{"formula": "half-Heusler ZrCoBi", "xc": "r²SCAN", "K0 [GPa]": 130}
{"formula": "NiCu2Al", "sg": "I-4m2", "xc": "MACE-MPA-0 (machine-learned potential)", "K0 [GPa]": 146}
{"formula": "SrPd₂As₄", "sg": "I4/mmm, #139", "xc": "HSE", "K0 [GPa]": 78}
{"formula": "Ca₂La₂Pd₂CuAg", "sg": "Cm, #8", "xc": "PET-OMat-S (machine-learned potential)", "K0 [GPa]": 48}
{"formula": "PbSn₃Te₂Se₂", "sg": "Cmmm, #65", "xc": "GGA-PBEsol", "K0 [GPa]": 50}
{"formula": "K2PdTe2", "sg": "Cmc21", "xc": "r²SCAN", "K0 [GPa]": 24}
{"formula": "TaMo₂Si₄", "sg": "Amm2, #38", "xc": "MACE-MPA-0 (machine-learned potential)", "K0 [GPa]": 271}
{"formula": "Ba4Mg5Y", "sg": "P4/mmm", "xc": "GGA-PBEsol", "K0 [GPa]": 21}
{"formula": "Zr₆Ga₂P", "sg": "P-62m, #189", "xc": "HSE", "K0 [GPa]": 128}
{"formula": "RhGaO₄", "sg": "I4₁md, #109", "xc": "SevenNet-l3i5 (machine-learned potential)", "K0 [GPa]": 194}
{"formula": "FeNbGe₂", "sg": "P4/nmm, #129", "xc": "GGA-PBEsol", "K0 [GPa]": 163}
{"formula": "LaLuRh₅B₄", "sg": "Fmm2, #42", "xc": "PET-OMAD-S (machine-learned potential)", "K0 [GPa]": 182}
{"formula": "Co₃Ni₈", "sg": "C2/m, #12", "xc": "GGA-PBEsol", "K0 [GPa]": 234}
{"formula": "Cd₆NiPtAu₄", "sg": "I4/mmm, #139", "xc": "PET-OMat-S (machine-learned potential)", "K0 [GPa]": 99}
{"formula": "Ru4NiAl4Ge", "sg": "Cm", "xc": "PET-OMat-S (machine-learned potential)", "K0 [GPa]": 194}
{"formula": "InGaAl₄N₂P₄", "sg": "Cm, #8", "xc": "GGA-PBEsol", "K0 [GPa]": 103}